diamond cubic silicon, gold–hydrogen complex (Au_Si–Hᵢ), μ_tot(q = +1) = 1 μB, μ_tot(q = 0) = 2 μB; HISS (remark: the spin is unsure; such barriers missed their lab check, and real ones can be far lower); Marcus capture barrier (electron capture at charge +1) 2.36 eV; Marcus capture barrier (hole capture at charge 0) 0.08 eV
monoclinic HfO2 [P21/c], Ru on Hf's site, net spin 2 μB at charge 0 and 1 μB at charge -1; HSE06 (remark: such barriers missed their lab check, and real ones can be far lower); Marcus capture barrier (electron capture at charge 0) 1.32 eV